{"compound": "CsHg2Br5", "space_group": "P21/m", "method": "r2SCAN", "bulk modulus K [GPa]": 10}